## trigonal MgAuTe2 [P-3m1], (10-11) facet
r2SCAN+rVV10 results
remark: perhaps lowered by a distortion
surface energy: 0.2 J/m²

## tetragonal Ca4PdO5 [I4/m]
r2SCAN+rVV10 results
largest atomic moment: 1.12 μB
magnetisation: 0.00 T
lead of parallel spins over the best other order: -150 meV per magnetic atom

## Ti4Co7Si4 [R3m]
DFT (r2SCAN) results
density: 6.56 g/cm³
energy above competing phases: 21 meV/atom
cohesive energy: 5.38 eV/atom
states at Fermi level: 0.22 per eV per atom

## triclinic EuAg7Cd4InSn3Te12S4 [P1]
r2SCAN+rVV10 results
remark: the magnetic order is undecided
net magnetic moment: 0.2 μB per atom